tetragonal SrRuIrSn₂ (P4/nmm) by r2SCAN -> reflectance at 450 nm 50 %, reflectance at 550 nm 58 %, reflectance at 633 nm 61 %, reflectance at 650 nm 60 %
FrCoTaO2F4 (C2) by r2SCAN+U -> magnitude of m_s(Co) with SOC 2.61 μ_B
CdZnO2 (Cm) by r2SCAN shifted to the HSE06 gap -> refractive index at 589 nm nearly normal to the ab plane 2.28, refractive index at 589 nm for light polarized at 7° to a 2.39, n (E ∥ b, λ = 589 nm) 2.45
BaMn2N3 (Cmcm) by r2SCAN -> slope of ln(magnetic moment) vs. ln(volume) 1.28, bulk modulus 57.4 GPa
monoclinic C₁₅H₁₁Br₂MnN₃ (C2/c) by r2SCAN+rVV10 -> electron effective mass along the b axis 6.8 mₑ, electron effective mass m_e* along the a direction 15 mₑ
Rb2LuScS4 (P-3m1) by r2SCAN+rVV10 -> ⟨q_Bader⟩(Rb) 0.79 e, ⟨q_Bader⟩(Lu) 1.99 e, ⟨q_Bader⟩(Sc) 1.90 e, ⟨q_Bader⟩(S) -1.37 e
Cu2CrTe4 (P-42m) by r2SCAN+rVV10 -> E_form -0.03 eV/atom
tetragonal MnNiRh₂ (P4/mmm) by r2SCAN -> L* (CIELAB colour) 85, a* 2, colour coordinate b* 0.00, CIELAB chroma C* 2
orthorhombic V₁₂Zn₃Ga (Pmmm) by r2SCAN -> resistivity–mean free path product along the worst axis 29.7 ×10⁻¹⁶ Ω m²
monoclinic NaAsBr₄ (C2/c) by HSE06 -> calculated minimum vertical gap between the valence and conduction bands 3.55 eV, calculated E_g^SOC 3.44 eV
monoclinic KPrP₄O₁₂ (C2/c) by r2SCAN -> 44 component of the elastic stiffness tensor in Voigt notation 26.1 GPa, 55 component of the elastic stiffness tensor in Voigt notation 27.4 GPa, 66 component of the elastic stiffness tensor in Voigt notation 22.8 GPa, 15 component of the elastic stiffness tensor in Voigt notation -2.1 GPa, 25 component of the elastic stiffness tensor in Voigt notation 3.2 GPa, 35 component of the elastic stiffness tensor in Voigt notation -0.7 GPa
rhombohedral V₃Fe₄ (R3̄) by r2SCAN -> mean atomic volume 12.5 Å^3/atom